DFT results

DFT (LDA) predicts that a free-standing 2D crystal of HfSSe in P3m1 (1 layer) has an electron affinity of 5.28 eV.

MACE-MPA-0+D3(BJ) (machine-learned potential) gives GaInO₃ in R3̄ a formation energy of -1.92 eV/atom.